Formula  Space group  Theory  Result
perovskite CeScO3  -  r²SCAN+U  mean Ce Bader volume 17.4 Å³; mean Sc Bader volume 8.1 Å³; mean O Bader volume 13.4 Å³
NiRuGe  Cm  r2SCAN meta-GGA  mean Ni Bader volume 10.8 Å³; mean Ru Bader volume 15.0 Å³; mean Ge Bader volume 12.5 Å³